Computed values

CsCl-type OsTi by HSE06 hybrid DFT → lattice parameter a 3.072 angstrom; vs observed: a = 3.07 Å (CsCl type)
orthorhombic Fe2CuS3 by DFT-LDA (remark: it relaxed far from the starting structure) → elastic stiffness constant C33 179 GPa, elastic stiffness constant C44 39.6 GPa, elastic stiffness constant C66 40.6 GPa